* lead cadmium sulfide (Pb₂CdS₃) (space group Cmcm), (001) slab, 5.8 Å film: MS1 electron affinity (EA) 2.99 eV